We ran ωB97M-V/C-PCM//B3LYP-D4 on the aqueous cleavage of the Si-O bond of Si(CH3)(OH)2-OSiH3 (a cluster model of a low-k organosilicate) by F⁻ (3 further explicit waters, etchant at 1 mol/L, associative path) (remark: this method missed its lab check) and found that its activation free energy at 25 °C (largest rise from the reactants or any earlier minimum) is 60.1 kJ/mol and its per-bond log10 TST rate (rate in s⁻¹) for 1 M etchant at T = 25 °C is 2.3.